DFT results

compound	symmetry	case	method	remark	result	experimental value
AlWO₄	C2/m	-1% biaxial strain in the (001) plane	hybrid DFT (HSE06)	-	calculated smallest direct gap 2.381 eV; energy relative to the unstrained cell 2.793 meV/atom; mean in-plane stress, positive in tension -4.568 GPa	-
B1 calcium oxide	-	+3% uniaxial strain along [110], other dimensions held	DFT (PBEsol)	-	calculated smallest direct gap 3.862 eV	unstrained CaO (NaCl type, Fm-3m): smallest direct gap = 6.88 eV (single crystal, 2 K, direct gap at X point)
PtNi₂CrN	P4/mmm	-	PET-OMat-S (machine-learned potential)	-	volume 11.3 Å³/atom	-
AuSbO4	C2/c	-	DFT (PBEsol)	doubtful	hole mass (harmonic mean over directions) 4.048 m_e	-